Na2SrSe2 (space group P-3m1), +2% biaxial strain in the (11-20) plane, other dimensions held by HSE06+BSE → 589 nm refractive index with excitonic contributions included 2.515